Simulation summary

## WMoCr (P3m1), (11-20) surface, 4.3 Å film
PET-OMat-S (machine-learned potential) results
surface energy σ: 2.82 J/m²

## CdHg₂S₃ (Cmc2₁), (100)-oriented surface, 12.4 Å film
MS1 results
remark: doubtful: it includes the strain energy of another functional's geometry
surface energy σ: 0.11 J/m²